DFT results

r²SCAN+rVV10 run on C3H9BF3P (space group P2_1/m, #11) finished: main component V_zz of the EFG tensor at B = -0.28 ×10²¹ V/m², EFG asymmetry (B) = 0.42, magnitude of the B quadrupole coupling constant = 0.278 MHz, frequency of the uppermost B NQR line = 0.143 MHz, main component V_zz of the EFG tensor at P = -6.36 ×10²¹ V/m², EFG asymmetry (P) = 0.01
DFT (r2SCAN) run on Sc3Ag3Au2 (space group P-62m, #189) finished: intraband plasma frequency = 3.21 eV, Fermi velocity v_F (rms) = 3.60 ×10⁵ m/s, resistivity–mean free path product (ρλ) = 19.5 ×10⁻¹⁶ Ω m², minimum plasma frequency = 2.86 eV, maximum plasma frequency = 3.82 eV, product of resistivity and electron mean free path along the most favourable axis = 16.4 ×10⁻¹⁶ Ω m²
DFT (r2SCAN) run on TiNi4Ir (space group F-43m, #216) finished: density of states at the Fermi level with spin-orbit coupling = 0.60 per eV per atom, E_coh with spin-orbit coupling = 5.20 eV per atom
r²SCAN+U run on Ba3Fe2AlO9 (space group P-3m1, #164) finished: μ_0M_s = 0.56 T, degree of spin polarisation at the Fermi energy = -45 %
DFT (r2SCAN) run on CePu4Co3 (space group P4/mbm, #127) finished: Ce-5d N(E_F) per eV per Ce atom = 0.34, Ce-4f N(E_F) per eV per Ce atom = 0.59, Pu-6d N(E_F) per eV per Pu atom = 0.40, Pu-5f N(E_F) per eV per Pu atom = 1.07, Co-3d N(E_F) per eV per Co atom = 0.49
DFT (r2SCAN) run on HfPtCuGa (space group F-43m, #216) finished: minimum Hf–Cu interatomic distance = 2.73 angstrom, minimum Hf–Pt interatomic distance = 2.73 angstrom, minimum Pt–Ga interatomic distance = 2.73 angstrom
DFT (r2SCAN) run on Sc6Pd5Sn (space group Cmmm, #65) finished: real permittivity ε′ at 633 nm = -3.3, imaginary part of the dielectric function at 633 nm = 7.4
DFT (r2SCAN) run on ordered Mg0.5Zn0.5Zr (space group P4mm, #99) finished: net magnetic moment μ = 0.1 μB/atom